DFT results

HfTaN3 [Pnma, no. 62]
functional: DFT-r2SCAN
volume per atom: 10.5 Å3/atom

Nb2PSe2 [P21/m]
functional: DFT-r2SCAN
enthalpy of formation: -0.93 eV/atom

bismuth selenide iodide (BiSeI) [P3m1, no. 156]
functional: rev-vdW-DF2
magnetization M: 0.00 μB/atom

RbLi11TaSb3S16 [P-1, no. 2]
functional: DFT-PBEsol
volumetric mass density: 2.75 g/cm³

Ge4Te3Se [R3m, no. 160]
functional: r2SCAN+rVV10
magnetization M: 0.00 μB/atom

AlO(OH) [Pmn21], (010) surface
functional: DFT-r2SCAN
VBM depth below vacuum: 5.12 eV

Sc2Ni12Ge7 [P-6, no. 174], (10-10) surface plane, spin polarisation off
functional: DFT-r2SCAN
specific surface energy: 1.59 J/m^2

ScTiNi2Pt4 [I4/mmm]
functional: DFT-r2SCAN
volume per atom: 14.3 Å3/atom

LiP3 [Pmn2_1, no. 31]
functional: r2SCAN+rVV10
enthalpy of formation: -0.29 eV/atom

Ca4SiTe2 [I-42d, no. 122]
functional: DFT-r2SCAN
volume per atom: 29.2 Å3/atom

Zr3B5Bi [P-3m1]
functional: a learned potential, on a structure that the potential relaxed and DFT didn't
volume after relaxation with a machine-learning interatomic potential instead of DFT: 12.89 Å3/atom
MLIP formation energy (MLIP-relaxed structure, no DFT relaxation): -0.925 eV/atom
MLP-predicted formation energy with respect to competing phases for a structure relaxed by the MLP only, without DFT: 35 meV/atom

V2SiO4 [Pmma]
functional: DFT-r2SCAN
calculated lowest direct bandgap: 0.96 eV